C10H12Cl4CoN2 [P-1] by r²SCAN+rVV10 => C 2p PDOS per atom integrated over occupied states 2.6, occupied C 2p band centre relative to the VBM -5.91 eV, Cl 3p PDOS per atom integrated over occupied states 5.7, occupied Cl 3p band centre relative to the VBM -2.59 eV
Cu2YBa2F11 [P32] by r2SCAN meta-GGA => formation energy per atom -3.35 eV per atom
C12H14CdI2N2 [C2/c] by r²SCAN+rVV10 => effective mass of electrons 2.00 mₑ
Ir5RhTa6 [Immm] by r2SCAN meta-GGA => position of the reflectivity dip 730 nm, reflectance at the dip minimum 36 %
Ga2Mg3Sr2 [C2/m] by r2SCAN meta-GGA => stiffness coefficient c46 -4.5 GPa
W3Mo4 [I4/mmm] by r2SCAN meta-GGA => ⟨q_Bader⟩(W) -0.08 e, ⟨q_Bader⟩(Mo) 0.06 e
ZrNa2SiO5 [P21/c] by r2SCAN meta-GGA => shortest Si–O bond length 1.62 Å, shortest Zr–O bond length 2.00 Å, shortest Na–O bond length 2.33 Å
Ru3ThB2 [P6/mmm] by r2SCAN meta-GGA => compression modulus 243 GPa
AuLa3N [Cmcm] by r²SCAN+rVV10 => abs. cross section per particle volume (small sphere in water, 400–700 nm) 28 μm²/μm³, abs. cross section per particle volume (small sphere in water, 700–1350 nm) 7.5 μm²/μm³
PdPt2Ge [C2/m] by HSE06 hybrid DFT => calculated energy band gap 0.00 eV
In3Rh4Sc [I4/mmm] by r2SCAN meta-GGA => formation energy per atom -0.73 eV per atom
Zn3Ni4V [P4/mmm] by r2SCAN meta-GGA => average volume of vanadium atoms by Bader partitioning 10.1 Å3, average volume of nickel atoms by Bader partitioning 12.3 Å3, average volume of zinc atoms by Bader partitioning 11.1 Å3
Zr3NbAl2 [P-3m1] by r2SCAN meta-GGA => ρλ figure of merit along the worst transport axis 22.8 ×10⁻¹⁶ Ω m²
Zn2Ir2FeMnTa2 [P-4m2] by r2SCAN meta-GGA => PDOS(E_F) of tantalum 5d orbitals per eV per atom of Ta 0.41, PDOS(E_F) of manganese 3d orbitals per eV per atom of Mn 0.58, PDOS(E_F) of iron 3d orbitals per eV per atom of Fe 1.48, PDOS(E_F) of iridium 5d orbitals per eV per atom of Ir 0.31, PDOS(E_F) of zinc 3d orbitals per eV per atom of Zn 0.013
SnPd4Mg3 [I4/mmm] by r2SCAN meta-GGA => bare conduction-electron plasma energy E_p 6.92 eV, lowest plasmon excitation energy 12.01 eV, plasmonic figure of merit −ε′/ε″ at 633 nm 1.6, α_s (opaque sample) 28 %, visible light transmittance of a 10 nm film 56 %, spectral width of the hyperbolic regime 0.00 eV
Zr2CoGa8 [P4/mmm] by r2SCAN meta-GGA => imaginary part of the dielectric constant due to interband transitions at 3 eV 21, imaginary part of the dielectric constant due to interband transitions at 5 eV 12